Relaxed structures from a DFT study of interstitial Na at the threading mixed (a+c) dislocation in ZnO (P63mc)

They can include metastable forms and reference structures, such as a clean host or a free molecule. Learned potentials proposed many of the starting structures, and made any amorphous part.

The defect in the dipole's cell (NaO336Zn336, charge +1), relaxed in r2SCAN:
673
Lattice="19.4025 -19.5811 2.2742 19.1206 19.5811 -3.3933 0 0 10.4225" pbc="T T T"
O 21.897 9.299 -1.959
O 17.101 12.104 -1.983
O 23.554 12.127 -1.987
O 20.347 12.104 -1.915
O 15.626 14.992 -1.909
Zn 28.357 7.495 -1.77
O 18.908 14.912 -1.794
O 22.142 14.926 -1.807
Zn 13.82 10.244 -1.618
Zn 26.73 10.254 -1.616
O 17.666 17.721 -1.565
O 20.881 17.715 -1.587
Zn 15.415 7.328 -1.503
Zn 26.881 4.752 -1.365
Zn 25.154 7.489 -1.429
Zn 17.03 10.199 -1.403
Zn 23.517 10.261 -1.387
Zn 15.476 13.061 -1.415
Zn 25.186 13.06 -1.403
Zn 18.697 7.409 -1.307
Zn 21.952 7.454 -1.282
Zn 20.284 10.223 -1.319
Zn 18.726 13.01 -1.272
Zn 21.967 13.039 -1.272
Zn 23.736 4.681 -1.153
Zn 20.517 4.659 -1.112
Zn 17.291 15.823 -1.128
Zn 20.539 15.825 -1.104
Zn 28.89 2.133 -1.017
Zn 35.789 0.922 -0.936
Zn 32.581 1.251 -0.905
Zn 25.755 1.916 -0.918
Zn 19.297 18.625 -0.864
Zn 19.357 1.894 -0.835
Zn 22.558 1.897 -0.85
O 32.914 4.766 -0.664
Zn 27.711 -0.852 -0.553
Zn 30.58 -0.394 -0.646
Zn 24.521 -0.888 -0.543
O 8.459 1.943 -0.518
O 11.655 1.887 -0.539
Zn 34.6 3.76 -0.424
O 7.226 4.71 -0.286
Zn 26.565 -3.67 -0.203
Zn 13.01 0.554 -0.227
O 10.556 4.624 -0.126
O 9.033 7.479 -0.078
O 31.752 -4.44 0.023
Zn 3.667 0.92 0.039
Zn 6.858 0.932 0.013
Zn 10.033 0.875 -0.005
O 29.865 4.778 0.024
Zn 28.371 -6.433 0.145
Zn 17.024 -3.751 0.137
Zn 29.849 -3.579 0.079
O 10.697 10.322 0.076
Zn 5.593 3.736 0.248
O 12.308 7.385 0.177
O 28.262 7.538 0.195
Zn 8.838 3.712 0.307
O 13.957 4.401 0.349
Zn 31.568 4.011 0.422
Zn 7.364 6.541 0.438
O 13.87 10.297 0.368
O 26.659 10.299 0.352
Zn 12.127 3.564 0.513
O 15.472 7.352 0.492
O 25.115 7.491 0.539
Zn 31.59 -6.436 0.624
O 12.339 -4.734 0.63
O 26.852 4.715 0.599
Zn 10.594 6.461 0.609
Zn 29.935 6.643 0.618
O 17.056 10.232 0.582
O 23.479 10.288 0.586
O 15.506 13.111 0.57
O 25.12 13.118 0.569
Zn 15.576 -6.583 0.678
O 18.718 7.405 0.678
O 21.946 7.448 0.694
O 20.278 10.245 0.66
O 18.719 13.054 0.709
O 21.93 13.085 0.704
O 10.739 -7.493 0.795
O 33.85 -1.725 0.766
O 17.249 4.544 0.77
O 23.739 4.649 0.82
Zn 12.224 9.267 0.815
Zn 28.331 9.391 0.812
O 20.531 4.621 0.872
Zn 13.824 6.314 0.942
O 17.273 15.882 0.856
O 20.498 15.884 0.877
Zn 14.043 -3.936 1.035
Zn 33.407 -3.639 1.009
O 35.783 0.992 1.045
O 28.984 1.981 0.951
Zn 13.817 12.173 1.02
O 32.601 1.321 1.062
O 22.584 1.844 1.132
O 25.792 1.858 1.061
Zn 26.771 6.607 1.082
Zn 15.411 9.245 1.087
Zn 25.122 9.357 1.128
O 19.243 18.687 1.113
O 7.588 -7.468 1.183
Zn 12.42 -6.595 1.214
O 9.295 -4.691 1.206
O 16.166 1.714 1.172
O 19.375 1.825 1.15
Zn 28.485 3.856 1.169
Zn 17.078 12.093 1.242
O 30.621 -0.537 1.275
Zn 15.581 3.616 1.35
Zn 17.081 6.459 1.255
Zn 23.578 6.541 1.318
Zn 18.662 9.29 1.262
Zn 21.911 9.325 1.276
Zn 20.343 12.099 1.316
Zn 23.568 12.133 1.253
Zn 15.59 14.936 1.313
Zn 10.816 -9.343 1.397
O 24.544 -0.955 1.435
O 27.713 -0.921 1.416
Zn 20.348 6.519 1.372
Zn 18.895 14.881 1.429
Zn 22.131 14.906 1.427
O 6.202 -4.637 1.472
O 11.328 -1.952 1.508
O 14.922 -1.379 1.543
O 18.119 -1.026 1.544
O 21.338 -0.965 1.475
Zn 35.53 -0.916 1.477
Zn 18.9 3.718 1.544
Zn 25.362 3.746 1.464
O 34.53 3.875 1.533
Zn 22.159 3.733 1.567
Zn 20.863 17.679 1.642
Zn 9.25 -6.576 1.699
O 8.167 -1.825 1.654
Zn 32.497 -0.632 1.663
O 12.967 0.584 1.727
Zn 17.658 17.666 1.654
Zn 10.945 -3.841 1.757
O 20.13 -3.763 1.846
O 23.349 -3.752 1.761
O 26.612 -3.748 1.784
O 4.968 -1.834 1.756
Zn 24.209 0.954 1.836
Zn 27.455 1.016 1.757
Zn 30.719 1.561 1.834
Zn 34.255 1.964 1.839
Zn 17.821 0.899 1.913
Zn 20.995 0.942 1.878
O 20.144 -14.887 2.047
O 23.363 -14.878 1.963
O 21.905 -6.548 2.022
O 25.152 -6.536 1.996
O 3.681 0.961 2.019
O 6.881 0.983 1.991
O 10.049 0.952 1.966
O 21.904 -12.113 2.116
O 25.152 -12.092 2.085
O 23.572 -9.324 2.097
O 26.837 -9.296 2.146
O 28.43 -6.486 2.131
O 16.962 -3.887 2.096
Zn 7.827 -3.714 2.087
O 29.958 -3.641 2.066
Zn 14.851 0.626 2.095
O 20.342 -9.344 2.207
O 18.691 -6.596 2.218
Zn 4.638 -3.721 2.237
Zn 22.954 -1.853 2.184
Zn 26.15 -1.843 2.162
Zn 29.38 -1.7 2.186
O 5.614 3.782 2.232
O 16.983 -14.835 2.263
O 18.693 -12.095 2.293
Zn 19.761 -1.863 2.256
Zn 13.049 -1.462 2.329
Zn 9.829 -0.974 2.34
O 31.378 3.667 2.266
O 8.878 3.78 2.296
Zn 19.873 -18.684 2.368
Zn 16.582 -1.978 2.36
Zn 6.593 -0.92 2.431
O 7.387 6.581 2.42
O 17.113 -9.334 2.483
Zn 21.761 -4.647 2.51
Zn 24.975 -4.628 2.476
Zn 3.377 -0.934 2.49
O 12.21 3.672 2.515
Zn 21.778 -15.871 2.556
O 15.486 -12.08 2.629
O 15.486 -6.549 2.642
O 31.674 -6.34 2.577
Zn 28.249 -4.559 2.581
Zn 33.056 4.644 2.591
O 10.635 6.501 2.595
O 29.856 6.533 2.584
Zn 18.595 -15.89 2.688
Zn 23.54 -13.052 2.682
Zn 25.201 -10.231 2.735
Zn 23.536 -7.441 2.669
Zn 26.774 -7.403 2.717
Zn 18.627 -4.697 2.695
Zn 11.733 1.735 2.68
Zn 2.091 1.859 2.749
Zn 5.291 1.886 2.71
Zn 8.495 1.873 2.714
Zn 20.329 -13.07 2.783
Zn 21.983 -10.262 2.773
Zn 28.433 -10.232 2.846
Zn 20.349 -7.471 2.788
O 12.268 9.274 2.809
O 28.26 9.323 2.778
O 13.918 -9.31 2.903
O 13.843 -3.666 2.887
Zn 7.241 4.676 2.939
O 13.878 6.317 2.944
Zn 17.155 -13.037 3.036
Zn 18.781 -10.254 2.965
Zn 29.995 -7.372 2.974
O 33.412 -3.579 2.989
O 26.698 6.527 3.049
O 13.862 12.179 3.013
O 12.312 -12.052 3.109
Zn 17.162 -7.47 3.083
Zn 31.583 -4.404 3.12
O 28.36 3.713 3.135
Zn 10.534 4.573 3.086
Zn 9.004 7.467 3.14
O 15.45 9.232 3.08
O 25.08 9.319 3.096
O 12.33 -6.507 3.182
Zn 15.5 -4.66 3.188
O 17.115 6.423 3.243
O 18.675 9.276 3.246
O 17.098 12.106 3.236
O 23.554 12.128 3.224
Zn 15.593 -10.244 3.314
Zn 30.048 4.711 3.269
O 23.536 6.488 3.291
O 21.897 9.302 3.251
Zn 10.645 10.311 3.296
O 20.348 12.105 3.297
O 15.608 14.987 3.318
O 10.731 -9.281 3.364
O 35.465 -0.862 3.449
O 15.644 3.541 3.356
O 25.285 3.668 3.436
O 20.341 6.477 3.352
Zn 12.239 7.357 3.386
Zn 28.362 7.49 3.439
O 18.905 14.913 3.415
O 22.14 14.927 3.404
Zn 13.994 -12.985 3.477
Zn 14.002 -7.466 3.549
O 18.906 3.653 3.533
O 22.121 3.663 3.547
Zn 13.84 4.389 3.53
O 32.42 -0.599 3.627
Zn 13.819 10.252 3.556
Zn 26.732 10.252 3.595
O 17.665 17.723 3.639
O 20.879 17.716 3.623
O 9.161 -6.502 3.667
O 10.803 -3.705 3.72
O 27.348 0.944 3.741
Zn 15.415 7.331 3.7
Zn 12.407 -10.21 3.766
O 24.134 0.87 3.817
O 30.62 1.368 3.804
O 34.236 2.089 3.815
Zn 26.88 4.751 3.843
Zn 25.155 7.489 3.782
Zn 17.025 10.198 3.803
Zn 23.518 10.261 3.824
Zn 15.466 13.058 3.796
Zn 25.187 13.06 3.807
Zn 12.51 -4.674 3.88
O 17.777 0.827 3.889
O 20.943 0.863 3.857
Zn 18.695 7.41 3.903
Zn 21.95 7.456 3.929
Zn 20.284 10.225 3.89
Zn 18.725 13.012 3.933
Zn 21.968 13.04 3.938
Zn 10.839 -7.447 4.042
Zn 33.827 -1.844 3.963
Zn 17.211 4.591 3.979
O 7.732 -3.632 4.058
O 26.09 -1.923 4.14
O 14.768 0.573 4.055
Zn 20.512 4.66 4.098
Zn 23.728 4.687 4.056
Zn 17.279 15.825 4.055
Zn 20.535 15.826 4.103
O 4.573 -3.655 4.213
O 19.702 -1.94 4.232
O 22.895 -1.927 4.161
O 29.278 -1.803 4.156
Zn 28.874 2.111 4.188
O 19.872 -18.639 4.349
O 16.579 -2.107 4.336
O 12.958 -1.324 4.291
O 9.733 -0.881 4.325
Zn 35.761 0.914 4.27
Zn 32.546 1.31 4.27
Zn 25.728 1.933 4.283
Zn 19.293 18.624 4.345
Zn 7.632 -7.452 4.43
O 6.515 -0.845 4.41
Zn 16.147 1.846 4.383
Zn 19.35 1.896 4.375
Zn 22.545 1.9 4.36
O 21.78 -15.829 4.535
Zn 9.329 -4.719 4.454
O 21.693 -4.697 4.484
O 24.933 -4.675 4.455
O 3.314 -0.871 4.468
Zn 30.641 -0.503 4.544
O 32.912 4.772 4.542
O 23.51 -7.454 4.645
O 28.232 -4.616 4.557
Zn 27.623 -0.799 4.615
O 18.575 -15.834 4.663
O 23.54 -13.018 4.66
O 21.956 -10.249 4.746
O 25.207 -10.215 4.715
O 26.792 -7.411 4.704
O 18.525 -4.762 4.662
Zn 6.2 -4.655 4.713
Zn 11.247 -2.077 4.749
Zn 21.307 -0.894 4.702
Zn 24.492 -0.888 4.664
O 2.033 1.912 4.726
O 5.242 1.941 4.688
O 8.455 1.94 4.693
O 11.652 1.883 4.671
O 20.304 -13.037 4.757
O 28.469 -10.212 4.834
O 20.286 -7.489 4.756
Zn 14.886 -1.306 4.772
Zn 18.096 -0.917 4.767
Zn 34.601 3.77 4.79
O 18.725 -10.249 4.932
Zn 8.131 -1.877 4.885
O 7.223 4.706 4.925
O 17.099 -13.002 5.001
O 17.066 -7.512 5.05
O 30.074 -7.36 4.966
Zn 23.311 -3.687 4.988
Zn 26.54 -3.667 5.019
Zn 4.942 -1.869 4.987
Zn 13.008 0.552 4.985
Zn 18.308 -17.729 5.123
O 15.338 -4.774 5.141
Zn 20.124 -3.684 5.079
O 10.552 4.617 5.085
O 9.03 7.472 5.132
Zn 23.402 -14.91 5.197
Zn 25.124 -6.485 5.224
O 31.671 -4.404 5.156
Zn 29.773 -3.514 5.161
Zn 3.66 0.918 5.25
Zn 6.854 0.93 5.224
Zn 10.03 0.873 5.206
O 29.871 4.787 5.232
Zn 20.209 -14.924 5.288
Zn 25.156 -12.096 5.316
O 15.506 -10.273 5.279
Zn 23.577 -9.299 5.331
Zn 21.907 -6.495 5.258
Zn 17.022 -3.751 5.348
O 10.695 10.3 5.292
O 13.888 -13.052 5.44
Zn 21.939 -12.117 5.355
Zn 20.377 -9.32 5.448
Zn 26.813 -9.277 5.371
Zn 28.364 -6.417 5.378
O 12.304 7.362 5.388
O 28.263 7.541 5.404
Zn 17.082 -14.887 5.507
Zn 18.761 -12.109 5.537
O 13.892 -7.519 5.512
Zn 18.727 -6.542 5.462
Zn 5.59 3.733 5.459
Zn 8.834 3.707 5.519
Zn 31.573 4.018 5.638
O 13.956 4.39 5.56
Zn 7.361 6.536 5.649
O 13.893 10.197 5.553
O 26.659 10.301 5.562
O 12.316 -10.267 5.73
Zn 17.18 -9.344 5.727
Zn 31.616 -6.334 5.689
Zn 12.125 3.559 5.723
O 15.481 7.32 5.699
O 25.114 7.494 5.75
O 12.341 -4.732 5.841
O 26.848 4.723 5.809
Zn 10.587 6.45 5.821
Zn 29.937 6.65 5.828
O 17.055 10.224 5.794
O 23.479 10.289 5.797
O 15.499 13.108 5.799
O 25.121 13.118 5.78
Zn 15.574 -12.13 5.875
Zn 15.575 -6.582 5.888
O 18.718 7.402 5.889
O 21.943 7.451 5.904
O 20.278 10.246 5.87
O 18.724 13.056 5.918
O 21.932 13.085 5.915
O 10.74 -7.494 6.006
O 33.821 -1.745 5.977
O 17.25 4.533 5.98
O 23.729 4.659 6.03
Zn 12.216 9.237 6.026
Zn 28.332 9.393 6.023
O 17.327 15.899 6.049
Zn 14.004 -9.356 6.148
Zn 33.333 -3.675 6.102
O 20.526 4.622 6.083
O 20.516 15.887 6.086
Zn 14.043 -3.93 6.247
O 28.961 1.989 6.163
Zn 13.823 6.3 6.153
Zn 13.901 12.001 6.231
O 35.766 0.988 6.256
O 32.585 1.4 6.255
O 22.566 1.85 6.343
O 25.752 1.89 6.265
Zn 26.772 6.614 6.292
Zn 15.439 9.194 6.308
Zn 25.123 9.36 6.339
O 19.265 18.694 6.323
Zn 12.419 -12.107 6.354
O 7.589 -7.469 6.394
Zn 12.42 -6.594 6.425
O 9.295 -4.692 6.417
O 16.162 1.71 6.384
O 19.368 1.824 6.36
Zn 28.491 3.873 6.368
O 30.629 -0.563 6.508
Zn 17.09 6.444 6.469
Zn 23.576 6.549 6.53
Zn 18.668 9.286 6.473
Zn 21.912 9.327 6.488
Zn 17.096 12.083 6.451
Zn 20.348 12.098 6.528
Zn 23.57 12.133 6.464
Zn 15.703 14.946 6.52
Zn 10.818 -9.344 6.608
O 24.488 -0.945 6.642
O 27.54 -0.807 6.582
Zn 15.579 3.611 6.562
Zn 20.348 6.519 6.584
Zn 18.927 14.878 6.643
Zn 22.143 14.905 6.638
O 6.201 -4.637 6.683
O 11.326 -1.952 6.718
O 21.314 -0.964 6.685
Zn 35.516 -0.932 6.657
Zn 25.351 3.772 6.682
O 34.528 3.892 6.748
O 14.915 -1.383 6.752
O 18.107 -1.027 6.755
Zn 32.556 -0.504 6.79
Zn 18.899 3.714 6.758
Zn 22.153 3.737 6.78
Zn 9.251 -6.576 6.91
O 8.166 -1.824 6.865
O 12.964 0.585 6.94
Zn 17.694 17.672 6.875
Zn 20.879 17.68 6.854
Zn 10.945 -3.841 6.968
O 23.322 -3.752 6.972
O 26.545 -3.73 7.004
O 4.966 -1.833 6.967
Zn 24.188 0.963 7.048
Zn 27.404 1.103 7
Zn 30.695 1.569 7.026
O 18.239 -17.669 7.097
O 20.119 -3.764 7.057
O 29.642 -3.448 7.064
Zn 17.816 0.897 7.126
Zn 20.984 0.942 7.092
Zn 34.264 1.987 7.053
O 23.36 -14.88 7.174
O 21.9 -6.552 7.233
O 25.144 -6.541 7.206
O 3.679 0.961 7.23
O 6.88 0.984 7.202
O 10.048 0.953 7.177
O 20.141 -14.89 7.259
O 21.903 -12.116 7.327
O 25.151 -12.094 7.296
O 23.57 -9.328 7.308
O 16.957 -3.888 7.308
Zn 7.826 -3.714 7.298
Zn 29.128 -1.588 7.28
Zn 14.848 0.623 7.306
O 20.341 -9.346 7.417
O 26.837 -9.296 7.357
O 18.689 -6.598 7.429
O 28.427 -6.462 7.37
Zn 4.638 -3.721 7.447
Zn 22.919 -1.857 7.4
Zn 26.073 -1.84 7.383
O 5.613 3.783 7.443
O 16.985 -14.83 7.472
O 18.694 -12.095 7.504
Zn 19.745 -1.866 7.469
Zn 13.045 -1.462 7.542
O 31.367 3.689 7.48
O 8.878 3.782 7.508
Zn 19.861 -18.69 7.578
Zn 16.573 -1.98 7.573
Zn 9.828 -0.973 7.551
Zn 6.592 -0.92 7.642
O 7.386 6.582 7.632
O 17.113 -9.335 7.694
O 31.751 -6.511 7.707
Zn 21.744 -4.653 7.723
Zn 24.941 -4.637 7.687
Zn 3.375 -0.934 7.7
O 12.209 3.674 7.727
Zn 21.775 -15.874 7.767
O 15.486 -12.079 7.841
Zn 28.232 -4.519 7.798
Zn 33.048 4.653 7.807
O 10.635 6.504 7.808
O 29.851 6.542 7.795
Zn 18.591 -15.894 7.897
Zn 23.539 -13.054 7.893
Zn 25.2 -10.232 7.945
Zn 23.53 -7.447 7.879
Zn 26.77 -7.401 7.921
O 15.485 -6.55 7.852
Zn 18.619 -4.701 7.908
Zn 11.731 1.737 7.893
Zn 5.289 1.886 7.921
Zn 8.494 1.874 7.926
Zn 20.327 -13.073 7.994
Zn 21.981 -10.266 7.984
Zn 20.345 -7.475 7.999
Zn 2.088 1.859 7.959
O 12.274 9.281 8.022
O 28.258 9.326 7.989
Zn 28.426 -10.241 8.058
O 13.918 -9.309 8.113
O 13.842 -3.667 8.101
Na 31.355 -2.561 8.13
Zn 17.156 -13.035 8.248
Zn 18.781 -10.255 8.176
Zn 29.997 -7.388 8.152
O 33.457 -3.603 8.17
Zn 7.24 4.677 8.151
O 13.879 6.319 8.157
O 13.857 12.181 8.222
O 12.313 -12.047 8.319
Zn 17.16 -7.472 8.295
O 28.357 3.711 8.339
Zn 10.534 4.576 8.298
O 26.697 6.526 8.261
O 15.448 9.234 8.301
O 25.079 9.318 8.307
O 12.33 -6.507 8.393
Zn 15.497 -4.663 8.4
Zn 9.002 7.467 8.353
Zn 15.593 -10.243 8.525
Zn 30.039 4.723 8.482
O 17.115 6.423 8.458
O 23.538 6.483 8.504
O 18.676 9.275 8.456
Zn 10.643 10.308 8.503
O 10.731 -9.279 8.575
O 35.514 -0.85 8.638
O 15.645 3.54 8.569
O 20.342 6.476 8.564
Zn 12.239 7.36 8.599
Zn 13.993 -12.982 8.688
Zn 32.256 -5.021 8.7
O 18.909 3.651 8.747
O 25.294 3.656 8.657
Zn 13.841 4.39 8.742
Zn 14.001 -7.466 8.76
O 32.423 -0.653 8.79
O 22.127 3.661 8.761
O 9.162 -6.501 8.877
O 10.803 -3.703 8.931
Zn 12.408 -10.207 8.977
O 24.153 0.869 9.032
O 27.393 0.914 8.988
O 30.655 1.402 9.004
O 34.243 2.069 9.027
Zn 12.509 -4.674 9.091
O 17.782 0.827 9.102
O 20.954 0.864 9.072
Zn 33.916 -1.788 9.214
Zn 17.213 4.589 9.193
Zn 10.839 -7.446 9.253
O 7.735 -3.631 9.269
O 14.772 0.572 9.266
O 4.581 -3.654 9.424
O 19.712 -1.938 9.447
O 22.918 -1.922 9.38
O 26.14 -1.909 9.366
O 29.399 -1.853 9.351
O 16.583 -2.106 9.549
O 12.96 -1.324 9.504
O 9.736 -0.879 9.537
O 19.868 -18.639 9.559
Zn 7.633 -7.452 9.641
O 6.52 -0.843 9.621
Zn 16.151 1.844 9.595
O 21.778 -15.829 9.746
Zn 9.331 -4.718 9.666
O 21.702 -4.693 9.698
O 24.953 -4.67 9.672
O 3.324 -0.868 9.679
O 28.304 -4.587 9.816
O 18.571 -15.835 9.873
O 23.539 -13.017 9.871
O 25.207 -10.212 9.925
O 23.513 -7.451 9.856
O 26.793 -7.408 9.909
O 18.529 -4.76 9.874
Zn 6.205 -4.655 9.924
Zn 21.32 -0.895 9.916
O 2.042 1.917 9.936
O 5.247 1.943 9.899
O 20.303 -13.037 9.968
O 21.957 -10.248 9.957
O 28.467 -10.21 10.047
O 20.288 -7.487 9.967
Zn 11.249 -2.076 9.962
Zn 14.889 -1.306 9.987
Zn 18.102 -0.918 9.979
O 18.726 -10.247 10.144
Zn 8.134 -1.876 10.096
O 17.1 -12.997 10.213
O 30.091 -7.359 10.152
Zn 23.322 -3.687 10.202
Zn 4.949 -1.869 10.199
Zn 18.3 -17.733 10.326
O 17.068 -7.511 10.261
Zn 20.128 -3.683 10.292
Zn 23.4 -14.91 10.408
Zn 25.126 -6.484 10.439
O 15.341 -4.774 10.353
Zn 20.207 -14.926 10.498
Zn 25.155 -12.094 10.527
O 15.506 -10.27 10.49
Zn 23.577 -9.297 10.543
Zn 21.908 -6.494 10.47
Zn 21.939 -12.116 10.566
Zn 26.81 -9.274 10.584
Zn 17.086 -14.881 10.721
O 13.886 -13.044 10.652
Zn 18.763 -12.106 10.749
Zn 20.378 -9.318 10.66
O 13.892 -7.518 10.724
Zn 18.729 -6.541 10.674
O 12.315 -10.263 10.942
Zn 17.181 -9.343 10.939
Zn 15.574 -12.127 11.086
Zn 14.004 -9.354 11.36
Zn 12.416 -12.103 11.566
O 18.254 -17.663 12.301
